Simulation summary

As4Ga4SZn (space group R3m, #160), (11-20) surface plane, 4.0 Å film by mBEEF → ionization potential 5.7 eV
Ag2FeSe4Sn (space group Pmn2_1, #31), vanadium on the tin site, 1 in 4 by HSE06 → substitution energy -0.7 eV
CoMnS3 (space group P21/m), (100) surface, 22.6 Å film by r²SCAN (remark: doubtful) → surface energy 0.6 J/m2
GeS (space group P63mc), sheet, 1 layer by PET-OMat-S (machine-learned potential) (remark: doubtful: it includes the strain energy of another functional's geometry) → formation energy -0.2 eV/atom